Task: estimate the PBEsol result for In2HfSiO7 (Cm) (remark: doubtful).
Answer: hole eff. mass (directional harmonic avg.) 2.713 m_0

Task: estimate the PBE result for Hg5Sn (R32) (-1.5% uniaxial strain along [0001]).
Answer: computed band gap E_g 0.00 eV

Task: estimate the SevenNet-0 (machine-learned potential) result for CoPdSi2 (P21) (+2% biaxial strain in the (001) plane).
Answer: E_strain 5.319 meV atom⁻¹ and ⟨σ_∥⟩ (tension positive) 3.395 GPa

Task: estimate the PBE result for K4NaCl5 (C2/m) (-1% biaxial strain in the (001) plane).
Answer: d_max from K to its first coordination shell 3.227 Å and out-of-plane strain normal to (001) 0.721 %

Q: What does WC give for CuPt-ordered Ga2PAs (R3m)?
A: The volume is 21.8 Å3/atom.

Q: What does PBEsol give for anti-CdCl2-type Cs2O (R-3m) (-2.25% biaxial strain in the (0001) plane)?
A: The electron band mass is 0.36 m_0.

Q: What does r2SCAN give for CsPt2S3 (R-3m)?
A: The unit-cell parameter a is 7.113 Å, the lattice constant c is 21.38 Å, the crystallographic density D_x is 6.588 g/cm^3 and the mean nearest-neighbor separation is 2.557 Å.

Task: estimate the PBE result for Al1 C1 Hf1 W1 (P-6m2) (pressurized to 8 GPa).
Answer: density of states N(E) averaged over approximately E_F ± 0.2 eV 0.535 states/eV per atom

Q: What does PBE+D3(BJ) give for S2 Si1 (P21/c) ((100)-plane biaxial strain: +1.5%, cell clamped out of plane)?
A: The computed lowest direct band-gap energy E_dir is 3.184 eV.

Q: What does PBE give for B2 N1 P1 (P-4m2)?
A: The volume is 8.8 Å3/atom.

Task: estimate the r2SCAN result for elpasolite Rb2KScF6 (Fm-3m).
Answer: electron band mass 0.53 m_0

Task: estimate the PET-OMAD-S+D3(BJ) (machine-learned potential) result for Br2 Cs1 I1 Pb1 (Amm2) (uniaxial strain ∥ [100]: +3%, transverse dimensions constant).
Answer: E_strain 4.656 meV atom⁻¹ and applied uniaxial stress (σ > 0 for tension) 1.161 GPa